Compound	Space group	Theory	Result	expt.
BaCdAsF	P4/nmm, no. 129	r²SCAN	number of 4p electrons per arsenic atom in filled states 4.7; occupied As 4p band center relative to the valence band maximum -1.92 eV; number of 2p electrons per fluorine atom in filled states 5.7; occupied F 2p band center relative to the valence band maximum -5.56 eV	-
Hf2ZrN4	Cmcm, no. 63	r²SCAN	average electron effective mass 0.42 mₑ	-
Cs2Pa2S5	Cmce, no. 64	r2SCAN+rVV10	cell volume per atom 27.3 Å^3/atom	-
LiVO2F2	P21/c, no. 14	r²SCAN	energy offset between the first and second valence bands 0.00 eV	-
Sc2ZrN	Immm	r²SCAN	⟨V_Bader⟩(Sc) 14.3 Å3; ⟨V_Bader⟩(Zr) 30.4 Å3; ⟨V_Bader⟩(N) 14.4 Å3	-
alpha-SnS	Pnma	r2SCAN+rVV10	density of states effective mass of holes 0.51 mₑ; effective density of states in the valence band at 300 K 9.1e+18 per cm³; energy offset between the first and second valence bands 0.37 eV	-
Ti4NbB6	Cmmm, no. 65	r²SCAN	Im ε_inter at ħω = 3 eV 16; Im ε_inter at ħω = 5 eV 8.9	-
ScZrN	P-6m2, no. 187	r²SCAN	average Sc Bader charge 1.53 e; average Zr Bader charge 0.40 e; average N Bader charge -1.93 e	-
Ca3Cu2O4Cl2	I4/mmm, no. 139	r²SCAN	bulk modulus B 70 GPa	-
C6H6NO6PZn	P21/m, no. 11	r2SCAN+rVV10	number of 2p electrons per carbon atom in filled states 2.5; occupied C 2p band center relative to the valence band maximum -5.02 eV; number of 3p electrons per phosphorus atom in filled states 1.3; occupied P 3p band center relative to the valence band maximum -5.30 eV; number of 2p electrons per oxygen atom in filled states 4.9; occupied O 2p band center relative to the valence band maximum -3.55 eV	-
RbNa(BH4)2	P3m1, no. 156	r²SCAN	n-type DOS effective mass 0.80 mₑ; conduction band effective density of states Nc at 300 K 1.8e+19 per cm³; energy distance from the lowest conduction band to the next 1.02 eV; hole effective mass 13 mₑ; density of states effective mass of holes 27 mₑ; effective density of states in the valence band at 300 K 3.4e+21 per cm³	-
HfSi	Cmcm	r²SCAN	colour parameter L* 75; redness (a*) 3; CIE b* 2; chroma (C*ab) 3	-
Y3Ni4Zn4	Immm, no. 71	r²SCAN	shortest Ni–Ni bond length 2.38 Å; shortest Ni–Zn distance 2.46 Å; shortest Y–Ni distance 2.85 Å	-
MgPdSi2	P21/m, no. 11	r²SCAN	Pd 4d contribution to N(EF) in states per eV per Pd atom 0.16; Si 3p contribution to N(EF) in states per eV per Si atom 0.27	-
Pd5Te6	C2/m, no. 12	r²SCAN	plasma frequency 4.20 eV; Fermi velocity vF (rms) 5.05 ×10⁵ m/s; ρλ 15.5 ×10⁻¹⁶ Ω m²; minimum unscreened plasma frequency 4.03 eV; maximum plasma frequency 4.37 eV; ρλ product along the best axis 14.3 ×10⁻¹⁶ Ω m²	-
Sr3Bi2Te2S4	R-3m, no. 166	r2SCAN+rVV10 shifted to the HSE06 gap	calculated excess of the optical onset over the energy gap 0.36 eV; lowest photon energy with direct absorption coefficient α_dir ≥ 10 μm⁻¹ 2.33 eV; α_direct at λ = 589 nm 2.2 per μm; theoretical maximum power conversion efficiency of a 0.5 μm thick solar cell from direct absorption 22.1 %	-
La2Ni5Pt5	Pmmm, no. 47	r²SCAN	calculated bandgap 0.00 eV	-
V4NiRu5	P4/mmm, no. 123	r²SCAN	V 3d contribution to N(EF) in states per eV per V atom 0.92; Ni 3d contribution to N(EF) in states per eV per Ni atom 1.12; Ru 4d contribution to N(EF) in states per eV per Ru atom 0.49	-
LaAgO2	R-3m	r²SCAN	average Ag Bader charge 0.44 e; average La Bader charge 2.13 e; average O Bader charge -1.29 e	-
Sc4Ru5Sn	P4/mmm, no. 123	r²SCAN	colour parameter L* 70; redness (a*) -7; CIE b* -1; chroma (C*ab) 7	-
ThTl	Pbcm, no. 57	r²SCAN	Im ε_inter at ħω = 0.5 eV 67; Im ε_inter at ħω = 0.75 eV 51; Im ε_inter at ħω = 1 eV 44; Im ε_inter at ħω = 1.25 eV 37; Im ε_inter at ħω = 1.5 eV 36; Im ε_inter at ħω = 2 eV 25	-
Ba2Au4SnBi3	P-4m2	r2SCAN+rVV10	formation enthalpy -0.57 eV/atom	-
Th2N2Se	P63/mmc, no. 194	r²SCAN	E_above_hull 13 meV atom⁻¹; cohesive energy (E_coh) 6.99 eV/atom; mass density 9.27 g/cc; energy of formation including the spin-orbit interaction -2.190 eV/atom	Th2N2Se (Ce2O2S type, P-3m1): density = 9.43 g/cm³ (X-ray density, X-ray diffraction)
NbAuZn4	P6/mmm, no. 191	r²SCAN	abs. cross section per particle volume (small sphere in water, 400–700 nm) 15 μm²/μm³; abs. cross section per particle volume (small sphere in water, 700–1350 nm) 6.6 μm²/μm³	-
K2LiAlBi2	Ibam, no. 72	r2SCAN+rVV10	C11 46.2 GPa; C12 14.6 GPa; C13 8.1 GPa; C22 34.9 GPa; C23 12.8 GPa; C33 46.6 GPa	-
NaSrGaP2	C2/m, no. 12	r2SCAN+rVV10	cell volume per atom 24.4 Å^3/atom	-
Na2LiAlAs2	Cmce, no. 64	r²SCAN	mh* (∥ a) 0.44 mₑ; effective mass of holes in the c direction 0.52 mₑ; hole effective mass along [010] 3.0 mₑ	-
V2CrRh9	P4/mmm, no. 123	r²SCAN	calculated bandgap 0.00 eV	-
GdTl	P4/mmm, no. 123	r²SCAN	formation enthalpy -0.48 eV/atom	-
K2ZrF6 (potassium zirconium fluoride)	Cmcm, no. 63	r2SCAN shifted to the HSE06 gap	lowest photon energy with direct absorption coefficient α_dir ≥ 1 μm⁻¹ 8.32 eV; calculated excess of the optical onset over the energy gap 0.08 eV; lowest photon energy with direct absorption coefficient α_dir ≥ 10 μm⁻¹ 8.89 eV; α_direct at λ = 589 nm 0.00 per μm; theoretical maximum power conversion efficiency of a 0.5 μm thick solar cell from direct absorption 0.0 %	-
Ba4YCo3O12	Cm, no. 8	r2SCAN+U	cell volume per atom 13.6 Å^3/atom	-
Y4NiIn	F-43m, no. 216	r²SCAN	number of 4d electrons per yttrium atom in filled states 2.1; DOS-weighted average of E − EF over occupied Y 4d states -1.40 eV; number of 3d electrons per nickel atom in filled states 8.8; DOS-weighted average of E − EF over occupied Ni 3d states -2.04 eV; number of 5s electrons per indium atom in filled states 1.1; DOS-weighted average of E − EF over occupied In 5s states -5.81 eV	-